DFT results

- PbSnSeTe in Pmm2: DFT-r2SCAN formation energy per atom -0.44 eV atom⁻¹